Computed values

Ag24Sb7NS32 (Cm); r²SCAN; crystal density 4.97 g cm⁻³; signed distance to the hull of all other phases (positive above) 69 meV atom⁻¹; cohesive energy (E_coh) 3.02 eV per atom
bismuth indium selenide (BiInSe3) (R3m); vdW-DF3-opt2; ΔE_f -0.43 eV per atom
Pr4Te3I (I4/mmm); r²SCAN; crystal density 6.75 g cm⁻³; signed distance to the hull of all other phases (positive above) 78 meV atom⁻¹; D(E_F) 0.64 per eV per atom
Mg6SiO8 (Fm-3m); r²SCAN; net spin moment 0.00 μB/atom
strontium tin oxide (SrSn3O4) (P-62c); HSE06; mass of O2 liberated in step 1 per unit mass of starting material 3.2 %
Zn16Ti16O47S (P1); r²SCANh; net spin moment 0.00 μB/atom
CaNb2O6 (P21/c); r²SCAN; bulk modulus 129 GPa
vanadium manganese iron silicide (VMnFe4Si2) (R-3m), (01-15) face; r²SCAN; electron work function 4.15 eV
CsMgI3 (P63/mmc); r²SCAN+rVV10; donor level depth E_C − E_D (hydrogenic model) 167.7 meV; donor Bohr radius 6.0 angstrom; static relative permittivity ε_r screening a point charge 8.2
ordered GaSb0.5P0.5 (P-4m2); r²SCAN+rVV10; bulk modulus 69 GPa
ScMo2O6 (P-1); r²SCAN+U+rVV10; max. atomic moment 1.02 μB; μ_0M_s 0.00 T; FM stabilisation energy against the most favourable competing order -2 meV per magnetic atom
Hf-Mo-Zn compound Hf3MoZn2 (Fd-3m); r²SCAN; net spin moment 0.00 μB/atom